First-principles data

1. zircon-type ZrSiO4, Ag interstitial: hybrid DFT (HSE06) (remark: this charge state isn't settled) minimum Ag–O interatomic distance in charge state -2 2.25 Å
2. orthorhombic perovskite lead(II) zirconate [Pbam], Ag interstitial: DD-RSH-CAM (remark: this charge state isn't settled) minimum Ag–O interatomic distance in charge state +3 1.97 Å, minimum Ag–O interatomic distance in charge state +1 2.21 Å, minimum Ag–O interatomic distance in charge state -1 2.33 Å, minimum Ag–O interatomic distance in charge state -3 2.41 Å, minimum Ag–O interatomic distance in charge state -5 2.33 Å
3. ordered inverse spinel dizinc stannate [P4_122], Ag interstitial: hybrid DFT (HSE06) (remark: the guest may have taken a host atom's site) minimum Ag–O interatomic distance in charge state +3 1.98 Å
4. HfSiO4 [I41/amd], Ag on Si's site: hybrid DFT (HSE06) minimum Ag–O interatomic distance in charge state -3 1.98 Å, magnitude of the Ag displacement from its lattice site for defect charge -3 0.86 Å
5. hafnium(IV) oxide [P4_2/nmc], Ag-on-Hf substitution: DFT (r2SCAN) minimum Ag–O interatomic distance in charge state -4 2.37 Å, magnitude of the Ag displacement from its lattice site for defect charge -4 0.02 Å
6. tetragonal lead(II) titanate [P4mm], Ag-on-Ti substitution: DD-RSH-CAM (remark: this charge state isn't settled) minimum Ag–O interatomic distance in charge state +3 1.94 Å, magnitude of the Ag displacement from its lattice site for defect charge +3 0.27 Å, minimum Ag–O interatomic distance in charge state -1 2.12 Å, magnitude of the Ag displacement from its lattice site for defect charge -1 0.09 Å, minimum Ag–O interatomic distance in charge state -2 2.13 Å, magnitude of the Ag displacement from its lattice site for defect charge -2 0.04 Å